When P6/mmm HfB2(0001) on P63mc AlN(0001)A is calculated with r²SCAN+rVV10, the shortest distance across the interface is 2.06 Å and the interfacial dipole energy is -0.408 eV. We ran r²SCAN+rVV10 on an orthorhombic ScSi(001)/scheelite-type ZrGeO4(001) junction and found that its shortest distance across the interface is 1.73 Å and its interfacial dipole energy is -1.13 eV. When a cubic CoAl(110)/perovskite CaSnO3(001) junction is calculated with r²SCAN+rVV10, the shortest distance across the interface is 1.89 Å and the interfacial dipole energy is 1.43 eV. We ran r²SCAN+rVV10 on a β-W(110)/orthorhombic Sr3GeO(100) junction and found that its shortest distance across the interface is 2.13 Å and its interfacial dipole energy is 3.07 eV. When Pm-3n Mo3Ga(100) on P4/nmm Ba2OTe(001) is calculated with r²SCAN+rVV10, the shortest distance across the interface is 3.01 Å and the interfacial dipole energy is 2.35 eV. We ran r²SCAN+rVV10 on a hexagonal TiB2(0001)/tetragonal Ba4As2O(001) junction and found that its shortest distance across the interface is 2.19 Å and its interfacial dipole energy is 3.14 eV. We ran r²SCAN+rVV10 on I4/mmm Hf3Te2(001) on F-43m GaP(110) and found that its shortest distance across the interface is 3.38 Å and its interfacial dipole energy is -0.511 eV. When Fm-3m Co2FeAl(111) on P-3m1 La2O3(0001) is calculated with r²SCAN+rVV10, the shortest distance across the interface is 1.85 Å and the interfacial dipole energy is 1.93 eV. We ran r²SCAN+rVV10 on a trigonal MgI2(0001)/cubic Si(111) junction and found that its shortest distance across the interface is 3.50 Å. We ran r²SCAN+rVV10 on a hexagonal PtSn(10-11)/TiO2(100) (P4_2/mnm) junction and found that its shortest distance across the interface is 2.06 Å and its interfacial dipole energy is -0.606 eV. We ran r²SCAN+rVV10 on a tetragonal Mo3B2(110)/hexagonal CrSi2(10-10) junction and found that its shortest distance across the interface is 2.07 Å. When a cubic YSb(100)/monoclinic As2Te3(201) junction is calculated with r²SCAN+rVV10, the shortest distance across the interface is 3.06 Å and the interfacial dipole energy is -0.310 eV. We ran r²SCAN+rVV10 on a fcc Cu(110)/monoclinic Nb2O5(100) junction and found that its shortest distance across the interface is 1.93 Å and its interfacial dipole energy is -0.335 eV. We ran r²SCAN+rVV10 on a tetragonal NbPd3(112)/trigonal CaMg2Sb2(0001) junction, coincidence cell 3 and found that its shortest distance across the interface is 2.60 Å and its interfacial dipole energy is 1.79 eV. We ran r²SCAN+rVV10 on a tetragonal ZrAl3(001)/hexagonal BeO(10-10) junction and found that its shortest distance across the interface is 2.45 Å and its interfacial dipole energy is 0.808 eV. When a fcc Pd(110)/cubic CuCl(110) junction is calculated with r²SCAN+rVV10, the shortest distance across the interface is 2.39 Å and the interfacial dipole energy is 0.0393 eV. When a cubic Mo3Si(110)/cubic Na2Se(110) junction is calculated with r²SCAN+rVV10, the shortest distance across the interface is 2.63 Å and the interfacial dipole energy is 1.49 eV. When a face-centered cubic Ag(110)/monoclinic YNbO4(010) junction is calculated with r²SCAN+rVV10, the shortest distance across the interface is 2.35 Å and the interfacial dipole energy is 0.320 eV. When a cubic LaSn3(100)/monoclinic HfO2(11-1) junction is calculated with r²SCAN+rVV10, the shortest distance across the interface is 2.55 Å and the interfacial dipole energy is -0.155 eV. When a fcc Rh(110)/rhombohedral B6P(01-12) junction is calculated with r²SCAN+rVV10, the shortest distance across the interface is 1.96 Å and the interfacial dipole energy is -0.306 eV. When Fm-3m DyH2(111) on C2/c Nb2O5(001) is calculated with r²SCAN+rVV10, the shortest distance across the interface is 2.09 Å and the interfacial dipole energy is -2.18 eV. We ran r²SCAN+rVV10 on a tetragonal Ta4N5(001)/cubic Xe(100) junction and found that its shortest distance across the interface is 3.39 Å and its interfacial dipole energy is 0.578 eV. We ran r²SCAN+rVV10 on a cubic Na2Se(110)/cubic Si(100) junction, coincidence cell 3 and found that its shortest distance across the interface is 2.33 Å and its interfacial dipole energy is -1.81 eV. When Pnma Ni2Ge(001) on F-43m BP(110) is calculated with r²SCAN+rVV10, the shortest distance across the interface is 2.01 Å and the interfacial dipole energy is -0.685 eV. When a face-centered cubic Ag(110)/orthorhombic As2SO6(001) junction is calculated with r²SCAN+rVV10, the shortest distance across the interface is 2.38 Å and the interfacial dipole energy is 0.420 eV. We ran r²SCAN+rVV10 on a fcc Pt(110)/tetragonal RuIn3(101) junction and found that its shortest distance across the interface is 2.57 Å and its interfacial dipole energy is 1.36 eV. We ran r²SCAN+rVV10 on a rutile RuO2(100)/rhombohedral RbLaSe2(10-14) junction and found that its shortest distance across the interface is 2.25 Å and its interfacial dipole energy is 1.38 eV. When an α-Al(111)/rhombohedral RbYS2(10-14) junction is calculated with r²SCAN+rVV10, the shortest distance across the interface is 2.37 Å and the interfacial dipole energy is 1.34 eV. We ran r²SCAN+rVV10 on an orthorhombic Hf3AlN(001)/α-BiTaO4(010) junction and found that its shortest distance across the interface is 1.97 Å and its interfacial dipole energy is 1.76 eV. We ran r²SCAN+rVV10 on Fm-3m Al(110) on P-3m1 Ac2O3(01-11) and found that its shortest distance across the interface is 1.79 Å and its interfacial dipole energy is 2.18 eV. We ran r²SCAN+rVV10 on a cubic PtAl(111)/cubic Rb2PbCl6(111) junction and found that its shortest distance across the interface is 2.29 Å and its interfacial dipole energy is -0.484 eV. When a TiSi2(001) (Fddd)/cubic InP(110) junction is calculated with r²SCAN+rVV10, the shortest distance across the interface is 2.21 Å and the interfacial dipole energy is -1.18 eV.